rVV10 run on AlSnTe3 in P-31m, +2% biaxial strain in (0001), no Poisson relaxation (remark: without LO-TO splitting) finished: highest Γ-point phonon frequency = 235 1/cm